Simulation summary

compound	system	method	remark	maximum O displacement from the ideal position [angstrom]
rutile TiO₂ codoped with 1 La_Ti and 1 P_Ti per 16 f.u.	lowest-energy configuration found, zero stress, space group P1	r2SCAN+rVV10	not checked against measurements; the rutile cell is partly reconstructed; the rutile cell can't hold a distortion that may lower it	0.73
BaZrO₃ (perovskite, 8 f.u.) with La-for-Ba substitution (×2) and Ba vacancy (×1)	lowest-energy configuration found, zero stress, space group Pm	r2SCAN+rVV10	not checked against measurements	0.46